Simulation summary

DFT (PBEsol) gives Al substituting for Si (next to 2 Co and 2 Ni) in CoNi2Si6 in Immm (1 in 24) a lattice parameter a of 3.785 Å, a lattice parameter b of 5.349 Å, a lattice parameter c of 11.36 Å, a doped-site bond distance d$_{avg}$, averaged over the 4 nearest neighbours of 2.383 Å and a relative change in mean atomic volume of 0.433 %. DFT (PBE) gives a (100) slab of Al$_2$O$_3$ (aluminum oxide) (ca. 12 Å thick, outermost aluminum exchanged for indium) an avg. NN distance r$_{NN}$ of 1.815 Å, a thickness d from the bottommost to the topmost atom of 10.28 Å and a d$_{NN}$ between a substituted site and the rest of the film of 2.084 Å. PET-OMAD-S (machine-learned potential) gives the (11$\bar{2}$0) facet of SiGe in P3m1 (H-capped slab of thickness 6.0 Å) an excess energy per unit surface area vs. the bulk and free H$_2$ molecules of 0.218 J m-2. DFT (PBEsol) predicts that a neutral O vacancy in spinel MgRh2O4 in Fd-3m (28-atom cell, from the pure elements) has an energy of formation of 3.09 eV. DFT (PBEsol) gives CdZnTe$_2$ (cadmium zinc telluride) in P3m1 a computed smallest direct gap of 0.699 eV. DFT (PBE) predicts that a (101) slab of intermetallic NiFe (roughly 10 Å in thickness, a {111} face of the cubic parent, outermost iron substituted with ruthenium) has an average DOS within approximately ±0.2 eV of the Fermi level of 1.044 states/eV per atom, a spin polarization near E$_F$ of -17.90 % and a maximum local spin moment of 2.749 μ_B. PET-OMAD-S (machine-learned potential) predicts that Mg$_2$AsI in R3m has a formation energy of -0.63 eV atom⁻¹. rVV10 predicts that the (11-20) surface of hexagonal FeTe in P63/mmc (8.0 Å film) has an average DOS within approximately ±0.4 eV of the Fermi level of 1.166 states/eV per atom, a spin polarization near E$_F$ of -37.54 % and a maximum local spin moment of 1.828 μ_B. optB88-vdW predicts that WMoGe$_2$Si$_2$ in Amm2 has an average DOS within approximately ±0.4 eV of the Fermi level of 0.204 states/eV per atom. DFT-LDA predicts that the (110) facet of TiHfCN in P4/mmm (t$_{film}$ = 4.5 Å) (remark: doubtful: it includes the strain energy of another functional's geometry) has a γ$_{surf}$ of 2.01 J m-2. DFT (r2SCAN) gives a neutral tellurium-on-zinc antisite defect ($\mathrm{Te_{Zn}}$) in zinc-blende ZnTe (calculated in a cell of 32 atoms) a computed largest eigenvalue gap in the neighborhood of the Fermi level of 1.168 eV and a computed HOMO-LUMO energy gap ΔE$_{HL}$ of 1.168 eV. Experiment gives undoped ZnTe (F-43m) a band gap of 2.3 eV (bulk). WC predicts that the (010) surface of NbW in Cmmm (20.5 Å film) has an average DOS within approximately ±0.2 eV of the Fermi level of 0.765 states/eV per atom. HSE06@PBE predicts that the (100) facet of rutile SnO$_2$ (t$_{film}$ = 14.5 Å) has an E$_{vac}$ − E$_{VBM}$ of 9.39 eV. In experiments on SnO2 (P42/mnm), the ionisation energy is 7.9 eV (valence band maximum relative to vacuum). DFT (PBE) gives CdSn$_2$O$_3$ (cadmium tin oxide) in C2/m an average volume per atom of 18.7 Å^3/atom. MACE-MPA-0 (machine-learned potential) gives CuPt-ordered InGaSb$_2$ an average volume per atom of 33.0 Å^3/atom. DFT (PBEsol) gives the (010) facet of BaSrF$_2$I$_2$ in P2$_1$/m (t$_{film}$ = 9.1 Å) an E$_{vac}$ − E$_{VBM}$ of 5.96 eV. DFT (PBE) predicts that CdHgSSe in R3m has a lattice parameter a of 4.314 Å and a lattice parameter c of 21.15 Å. MEAM (force field) gives MnFe6 in C2/m an arithmetic mean of the Voigt and Reuss shear moduli of 82.21 GPa, a VRH Young's modulus of 211.5 GPa, a ν$_H$ of 0.286, a polycrystalline longitudinal elastic wave velocity v$_l$ of 5.924 km s⁻¹, a v$_t$ (polycrystal) of 3.240 km s⁻¹ and a Debye temperature (elastic) of 472.3 K. PBEsol+D3 gives PbSiCS in R3m a C11 of 86.31 GPa, a C12 of 39.14 GPa, a C13 of 8.01 GPa, a C33 of 34.00 GPa and a C44 of -7.80 GPa. DFT (PBEsol) predicts that bismuth on the silicon site ($\mathrm{Bi_{Si}}$) (site 2 of 2) in SnGeSiN$_4$ in Pm (1 in every 4 substituted) has a lattice parameter a of 8.299 Å, a lattice parameter b of 3.206 Å, a lattice parameter c of 8.235 Å, a doped-site bond distance d$_{avg}$, averaged over the 4 nearest neighbours of 2.171 Å and a relative change in mean atomic volume of 5.824 %. DFT (PBEsol) predicts that carbon on the phosphorus site ($\mathrm{C_{P}}$) in Ca$_3$PCl$_3$ perovskite (1 in every 4 substituted) (remark: doubtful: it includes the strain energy of another functional's geometry) has a substitutional energy of 5.11 eV. rev-vdW-DF2 gives Mo3Se5Te in Cm a computed smallest direct gap of 1.261 eV. PBE+D3(BJ) gives a neutral vacancy on the nitrogen sublattice ($\mathrm{V_{N}}$) (site 2 of 2) in beta-Si$_3$N$_4$ (28-site supercell, μ_Si at the Si-rich limit) (remark: doubtful: it includes the strain energy of another functional's geometry) an energy of formation of 3.38 eV. SevenNet-l3i5 (machine-learned potential) predicts that Sb$_3$N$_5$ in Cmcm has a formation energy of 0.62 eV atom⁻¹.